## calcium and tungsten co-doped HfO₂, antipolar orthorhombic phase (Pbca), at 6.25% and 6.25% of cation sites, respectively, fully relaxed, single Hf₂₈Ca₂W₂O₆₄ SQS
DFT-PBEsol results
remark: not checked against measurements
smallest of the three pseudocubic lattice parameters: 5.000 angstrom
intermediate pseudocubic lattice constant: 5.058 angstrom
longest cell edge in the pseudocubic setting: 5.217 angstrom

## the reaction cyclo[CH(CH3)CH2CH2CH2CH2]* → cyclo[C(CH3)CH2CH2CH2CH2]* + H* on Ir(100)
harmonic transition-state theory on r2SCAN+rVV10//rev-vdW-DF2 results
remark: the same calculation in rev-vdW-DF2 missed its lab check on barriers
log10(kf/s⁻¹) at 200 °C: 8.0
log10(kf/s⁻¹) at 300 °C: 8.8
log10(kf/s⁻¹) at 400 °C: 9.4
300 °C reverse rate constant per site at unit coverages, log10(k/s⁻¹): 4.6
log10 of the reactive sticking coefficient at 300 °C: 0.0